Calculated properties

When Au in an interstitial position (Au_i) in wurtzite gallium nitride (P6_3mc, #186) (charge 0, spin 1/2, about C1 symmetry, nucleus: Ga with 4 N at 1.93 to 1.95 Å, 4.92 Å from the atom with the most spin) is calculated with hybrid DFT (HSE06) (remark: the isotropic part lacks core polarization), the ⁶⁹Ga A-tensor eigenvalue of least magnitude is 84.4 MHz, the ⁶⁹Ga principal hyperfine coupling constant (second largest in magnitude) is 84.5 MHz and the gallium-69 hyperfine parameter along the principal axis of strongest coupling is 96.9 MHz.